compound  case  functional  remark  net Pt GPC at 200 °C [atoms/nm²]
Pt(111) substrate under thermal ALD cycles of CpPtMe3 followed by HCHO  doses: 10 Pa for 2 s then 100 Pa for 10 s, with 5 s purges  a mean-field microkinetic model on r2SCAN+rVV10//rev-vdW-DF2 (worse than guessing on published processes)  this model missed its lab check; the precursor already loosens a ligand as it lands; the model has no sink for the precursor's carbon, so any that stays limits growth; no growth of Pt, with solid C favoured; that may be false, as this functional puts deposition too far uphill; not yet steady  0.027